Compound & Symmetry & Case & Theory & Remark & Thermoelectric power (TEP) at 900 K with doping of 1e+18 per cubic centimetre [uV/K] & Thermoelectric power (TEP) at 900 K with doping of 1e+19 per cubic centimetre [uV/K] & Thermoelectric power (TEP) at 900 K with doping of 1e+20 per cubic centimetre [uV/K] & Thermoelectric power (TEP) at 900 K with doping of 1e+21 per cubic centimetre [uV/K] \\
\hline
PdSnS3 & C2/m & holes & r2SCAN+SOC & The undoped crystal's own electrons and holes change the coefficient by 10 μV/K or more up to 10¹⁸ per cm³ at 900 K, and the second set's often at heavier doping and lower temperature too. Those values hang on the gap, and on giving electrons and holes the same relaxation time. r2SCAN usually makes a gap too narrow. HSE06 gives these bands a gap of 1.97 eV & 622 & 486 & 292 & 129 \\
YZrF$_7$ & P2$_1$, no. 4 & n-type carriers & r2SCAN+SOC & - & -802 & -604 & -405 & -207 \\